DFT results

Crystal  System  Theory  Remark  Reverse activation barrier from the separately adsorbed products [eV]  Transition-state energy relative to the gas-phase reactant [eV]
the reaction Si2H6* → 2 SiH3* on Mo(110) precovered with 8.9 Cl per nm²  1.12 nm² cell  rev-vdW-DF2  this method missed its lab check on clean surfaces' barriers; the layer rearranges into a higher form than its reference, and a lower one may exist; only an estimate, as no saddle converged  0.83  1.02